DFT results

Q: What does mTASK give for the (100) surface of In5P4Sb (Imm2) (8.5 Å film)?
A: The valence band maximum below the vacuum level is 5.21 eV.

Q: What does N12 give for the (010) surface of monoclinic ScPb2BiO6 (P21/c) (11.7 Å slab)?
A: The valence band maximum below the vacuum level is 5.72 eV.